DFT results

formula  symmetry  system  method  nearest-neighbor distance averaged over all atoms [Å]  slab thickness between the outermost nuclei [Å]  minimum interatomic distance [Å]
SrMg3Cu  P21/m, #11  (110) surface plane, thickness t = 8.1 Å  r2SCAN  2.801  6.845  2.620